- SiO2 (amorphous, surface OH: 4.1 nm⁻²), band of the Si-O stretch of OH bonded to Si (mixed with the bend of OH bonded to Si; motion of the slab's own bonds; the higher in wavenumber of 2 such; one mode per cell) at the reacting site before the step O-H* + SiMe3(NMe2) → O-SiMe2(NMe2)* + CH4, A_cell = 1.5 nm²: r²SCAN+rVV10 (remark: not checked against measurements; one small patch, and a learned potential made the glass) infrared band strength per cell for out-of-plane polarisation 1.9 km/mol